First-principles data

RPBE//r²SCAN+rVV10 gives the reaction O-SiMe3* + O3 → O-SiMe2(CH2-OOOH)* (oxidant's insertion; following O-H* + SiMe3(NMe2) → O-SiMe3* + HNMe2; the grafted Si is bonded to one O of the surface) on α-cristobalite SiO2(101) with 4.9 single silanols per nm² (1.63 nm² cell) (remark: not checked against measurements; a spin crossing wasn't calculated; one determinant describes ozone poorly) an activation barrier relative to the adsorbed state of 0.82 eV, an apparent activation energy (TS relative to the separated reactants) of 0.94 eV, an Ea,rev of 2.21 eV and an overall barrier height, largest energy difference between any state and a later, higher one of 0.94 eV.

r²SCAN gives polar orthorhombic (Pca21) HfO2 with 50% Zr on the cation sites, the dopants filling adjacent cation planes in turn, normal to the a axis (stress-free, Hf16Zr16O64 cell) a direction-averaged clamped-strain static permittivity of 23.6, an εa at fixed strain (static, long axis) of 20.5, an ε22(0), electronic plus ionic, at fixed strain of 25.8 and a static dielectric constant along the polar c axis at fixed strain of 24.6.

G₀W₀@r²SCAN + r²SCAN relaxation energies gives Si-site Y in zinc-blende Ge0.5Si0.5 (remark: not converged with the cell's size; a charge may not be stable; less sure for a partly filled d or f shell; not checked against measurements) an ε(0/1+) − Ev of 0.39 eV and an ε(1-/0) − Ev of 0.46 eV.

PBE0-D3(BJ)//ωB97X-D3(BJ) gives an intermediate of the gas-phase ligand exchange RhCl(CO)2 + AlI3 → RhI(CO)2 + AlClI2 (singlet, with both the old and the new bonds) (remark: not checked against measurements) a H − H(separated reactants) at 298 K of -203.2 kJ/mol.

RPBE-D3//r²SCAN+rVV10 predicts that HNEt2 adsorbed on hydroxylated anatase TiO2(001), with 4.7 terminal OH per nm² (coverage 0.78 per nm², reacted: C4H12N (with H from the surface, unbound)) (remark: not checked against measurements; the real surface's reconstruction is left out; other products may be lower) has a reactive adsorption energy relative to the gas-phase molecule (negative = exothermic) of -1.42 eV.

ωB97M-V//ωB97X-D3(BJ) gives the gas-phase dissociation RuH2(CO)4 → RuH(CO)4 + H (remark: not checked against measurements) a dissociation energy at 0 K of 3.12 eV.

ωB97X-D3(BJ) predicts that gaseous CuO2⁺ (quintet, rearranged, cation of: copper dioxide) has a ZPE of 0.124 eV.

ωB97X-D3(BJ) gives gaseous RhHCl⁺ (triplet, rearranged, cation of: chlorohydridorhodium) a r(Rh-H) of 3.031 Å, a r(Rh-Cl) of 2.462 Å and an angle Cl-Rh-H of 24 deg.